First-principles data

According to r2SCAN+SOC, Mo₂TaW(010) surface (Imm2) (film thickness 9.0 Å) has a work function φ of 4.6 eV.
According to WC, Tl2ZrCl4Br2 (C2/m) has a B_0 of 14 GPa.
According to r2SCAN, a substitutional boron impurity at the zinc site (site 6 of 7) in ordered Mg$_{0.125}$Zn$_{0.875}$Se$_{0.25}$Te$_{0.75}$ (No. 8) (site fraction 1/14) has a lattice parameter along the a axis of 14.06 angstrom, a b-axis lattice constant of 4.284 angstrom, a c of 14.61 angstrom, an average of the 4 shortest interatomic distances from the doping site of 2.279 angstrom and a relative change in mean atomic volume of -1.921 %.
According to LDA, Al₃As₅B₂(100) surface (Imm2) (film thickness 7.4 Å) (remark: doubtful: it includes the strain energy of another functional's geometry) has a specific surface energy of 0.9 J/m^2.
According to HSE06, Cu₆GeZn₅(001) surface (P2/m) (film thickness 6.4 Å) (remark: doubtful) has an average DOS within approximately ±0.2 eV of the Fermi level of 0.243 states/eV per atom.
At the PBEsol level, Ir₄Nb₃Zn(110) surface (P4/mmm) (film thickness 6.1 Å) shows a work function φ of 4.7 eV.
At the HSE06 level, Ag₆O₈SSi (I4₁/amd) shows a computed VBM–CBM gap of 0.9 eV.
According to PBEsol, As₂Au₂Pd₃Sn (Cm) has an average DOS within approximately ±0.4 eV of the Fermi level of 0.400 states/eV per atom.
At the TM level, Br₃Rb₂Tl (Immm) (remark: doubtful: it includes the strain energy of another functional's geometry) shows a ΔE_f of -1.6 eV per atom.
At the r2SCAN level, Mg₂MnSe₃ (Imm2) (remark: not the ground state) shows a V/N of 26 Å3/atom.
At the MACE-MPA-0 (machine-learned potential) level, a neutral Srᵢ center in Ge₃NiPt₄Sr₂ (P4̄m2) (relative to the pure elements, supercell of 30 atoms) shows an E_f of 1.2 eV.
At the PBEsol level, a (110)-oriented film of Ir₄Mg (~13 Å thick ({210} of the parent cubic lattice), outermost Ir replaced by Cu) shows an average DOS within approximately ±0.2 eV of the Fermi level of 0.838 states/eV per atom.
According to PBEsol, AcKSeTe (R3m) has a ΔE_f of -1.6 eV per atom.
At the r2SCAN level, GaIn₄P₅(100) surface (I4̄m2) (film thickness 4.1 Å) shows an ionisation energy of 5.6 eV.
According to HISS, GdO₂(010) surface (C2/m) (film thickness 3.9 Å) has an ionisation energy of 6.3 eV.
According to r2SCAN, a (0001)-oriented film of Ni₃Rh₂ (~10 Å thick ({111} of the parent cubic lattice), outermost Ni replaced by Co) has an average DOS within approximately ±0.2 eV of the Fermi level of 0.762 states/eV per atom, a spin polarization near E_F of -52.04 % and a largest on-site spin moment of 2.181 μB.
According to GW (G₀W₀@r2SCAN), Cs₂PdSb₂ (C2/c) has a computed width of the largest electronic gap close to E_F of 1.328 eV and a computed HOMO-LUMO energy gap ΔE_HL of 1.328 eV.
According to rMS-RPBEl, Hf₂Se₆Zr (P3̄1m) (remark: doubtful: it includes the strain energy of another functional's geometry) has a ΔE_f of -1.3 eV per atom.
At the r2SCAN+rVV10+SOC level, a nanosheet of AsSnTe₃ (R3m) (layer number N = 1) shows a work function φ of 5.0 eV.
At the PBEsol level, H₆MnNa₂ (Fm3̄m) shows a computed VBM–CBM gap of 1.7 eV.
At the PBEsol level, a Fe_{Hg} center in wurtzite-stannite Cu₂HgSe₄Si (1 of 4 replaced) shows a substitution energy E_sub of 0.6 eV.
At the HSEsol level, mullite-type Al₄Bi₂O₉ shows a computed width of the largest electronic gap close to E_F of 4.050 eV and a computed HOMO-LUMO energy gap ΔE_HL of 4.050 eV.
At the HSE12s level, a (100)-oriented film of GeMn₅ (around 7 Å in thickness) shows an average DOS within approximately ±0.2 eV of the Fermi level of 0.307 states/eV per atom, a spin polarization near E_F of -1.97 % and a largest on-site spin moment of 4.401 μB.
At the r2SCAN level, a neutral N vacancy (next to 6 Zr) in YZr3N4 (Pm-3m) (32-atom cell) shows an average outward displacement of the defect's nearest neighbors of 0.079 angstrom and a largest displacement of a host atom of 0.079 angstrom.
At the RS-DDH level, Mn substituting for Cu in MgCu2SiSe4 (Pmn21) (1 in 8) (remark: doubtful: the moment doesn't fit the electron count, so bands are partly filled on this k-mesh) shows a computed width of the largest electronic gap close to E_F of 1.542 eV, a computed HOMO-LUMO energy gap ΔE_HL of 0.000 eV, a total spin moment per cell of 4.25 μB and a largest on-site spin moment of 4.226 μB.
According to PBEsol, Ta substituting for Nb in NbPtSi (Pnma) (1 in 8) has a substitution energy E_sub of 0.3 eV.
According to r2SCAN, a Ga_{Pt} center in Fe₄Pt (I4/m) (1 of 5 replaced) has a substitution energy E_sub of 0.4 eV.
According to optB88-vdW, an Au_{Pb} center (site 1 of 4) in Pb₄S₆SeSn₃ (Cm) (1 of 12 replaced) (remark: doubtful) has a substitution energy E_sub of 2.1 eV.
At the BLYP level, a nanosheet of InS₃Sc shows an ionisation energy of 6.0 eV.
At the HSE06 level, Au₂GeSb(112̄0) surface (R3̄m) (film thickness 4.0 Å) shows a computed VBM–CBM gap of 0.0 eV.
According to r2SCAN, a Ge_{Si} center in NSiZr₃ (Cmcm) (1 of 6 replaced) has an average DOS within approximately ±0.4 eV of the Fermi level of 0.445 states/eV per atom.
According to PBEsol, an Ir_{Rh} center in a sheet of RhS₃Sb (1 of 8 replaced) has a conduction band minimum below the vacuum level of 4.7 eV.